DFT results

| Crystal | Symmetry | Case | Functional | Result |
|---|---|---|---|---|
| ordered LaNiGe0.5Si0.5 | #99 | - | r2SCAN+rVV10 | density of states within about 0.4 eV of the Fermi level 0.735 states/eV per atom |
| Co2Pd3Ni3 | #8 | copper-for-palladium substitution (next to 4 Co, 5 Ni and 3 Pd), 1 of 9 replaced | HSE06 hybrid DFT | density of states within about 0.4 eV of the Fermi level 0.287 states/eV per atom; spin polarisation near the Fermi level -25.60 %; net spin moment of the cell 23.23 μB; largest spin moment on one atom 2.186 μB |